Calculated properties

When AuIr<sub>3</sub>Sb<sub>4</sub>Sr<sub>2</sub> (space group P-4m2) is calculated with r2SCAN, the V<sub>zz</sub> at the Sr nucleus is -1.17 ×10²¹ V/m², the quadrupole asymmetry parameter for strontium is 0.16, the Sr NQCC (absolute value) is 8.65 MHz and the frequency of the uppermost Sr NQR line is 1.44 MHz.

When CuGe<sub>2</sub>Sc<sub>2</sub> (space group P4/mbm) is calculated with r2SCAN, the V<sub>zz</sub> at the Sc nucleus is -2.01 ×10²¹ V/m², the quadrupole asymmetry parameter for scandium is 0.66, the Sc NQCC (absolute value) is 10.7 MHz, the frequency of the uppermost Sc NQR line is 2.19 MHz, the V<sub>zz</sub> at the Cu nucleus is -1.44 ×10²¹ V/m² and the quadrupole asymmetry parameter for copper is 0.00.

When HfTiInC (space group P63mc) is calculated with r2SCAN, the V<sub>zz</sub> at the C nucleus is 0.26 ×10²¹ V/m² and the quadrupole asymmetry parameter for carbon is 0.00.

When Br<sub>4</sub>Cu<sub>2</sub>KTl (space group I222) is calculated with r²SCAN+rVV10, the V<sub>zz</sub> at the K nucleus is 0.89 ×10²¹ V/m², the quadrupole asymmetry parameter for potassium is 0.96, the K NQCC (absolute value) is 1.30 MHz, the frequency of the uppermost K NQR line is 0.742 MHz, the V<sub>zz</sub> at the Tl nucleus is -3.55 ×10²¹ V/m² and the quadrupole asymmetry parameter for thallium is 0.30.